Calculated properties

Calculations on tetragonal ordered GaAs0.8Sb0.2 [I-4m2, No. 119] with r²SCAN yield an elastic modulus C13 of 47.26 GPa, an elastic modulus C33 of 109.6 GPa, an elastic modulus C44 of 54.23 GPa, a Poisson's ratio νH in the Hill approximation of 0.236, an empirically estimated Vickers hardness of 6.578 GPa and a speed of sound (longitudinal, polycrystalline) of 4.854 km/s.